Calculated properties

Crystal & Space group & Method & Result \\
\hline
NiLiCs₂F₆ & C2/m, no. 12 & r2SCAN+U & atomic volume 16.6 Å3/atom \\
BiCsF₆ & Fm3̄m, no. 225 & G0W0 with spin-orbit coupling & theoretical E_g 8.58 eV \\
ScLuCl₃ & C2/m, no. 12 & HSEsol & decomposition energy (negative if stable) 22 meV/atom \\
CaNa₂Se₂ & P3̄m1, no. 164 & r2SCAN+rVV10 & formation energy -1.64 eV/atom \\